Computed values

Q: What does ωB97M-V//ωB97X-D3(BJ) give for the gas-phase insertion Pt(MeCp)(CH3)3 + GeH2 → Pt(GeH2CH3)(MeCp)(CH3)2?
A: The Eckart-barrier tunneling enhancement factor at the highest saddle point at 100 °C is 1, the Eckart-barrier tunneling enhancement factor at the highest saddle point at 200 °C is 1, the Eckart-barrier tunneling enhancement factor at the highest saddle point at 300 °C is 1 and the Eckart-barrier tunneling enhancement factor at the highest saddle point at 400 °C is 1.